DFT results

| formula | theory | remark | energy relative to the C2/c structure [meV/atom] |
|---|---|---|---|
| high quartz (SiO2) | PBEsol+D3 | doubtful: it includes the strain energy of another functional's geometry | -3.04 |